DFT results

We ran hybrid DFT (HSE06) on LaRh(BO3)2 [R-3] and found that its high-frequency relative permittivity is 3.91, its n is 1.98, its birefringence Δn is 0.145, its below-gap reflectance is 0.108 and its αe is 13.3 Å³ per formula unit.
When Au1 K1 Na2 O2 [Pnnm, No. 58] is calculated with DFT (r2SCAN), the highest polar LO phonon frequency is 637 cm-1.
We ran r²SCAN+U on F6 Li2 V1 [P42/mnm, No. 136] and found that its formation energy per atom is -3.15 eV per atom.
When ordered BeSn0.5Ge0.5As2 [I-4, No. 82] (at 600 kelvin) is calculated with DFT (r2SCAN), the a-axis κph within one 100 nm crystallite is 6.4 W/(m·K), the lattice contribution to the thermal conductivity along b within one grain of size 100 nm is 6.4 W/(m·K) and the c-axis κph within one 100 nm crystallite is 5.2 W/(m·K).